DFT results

1. HoRuB$_2$ [Pnma]: PBEsol with the coupling to phonons electronic heat capacity coefficient γ$_{el}$ 13.32 mJ/(mol K²)
2. Tc$_9$Ni [Amm2]: PBEsol with the coupling to phonons electronic heat capacity coefficient γ$_{el}$ 47.16 mJ/(mol K²)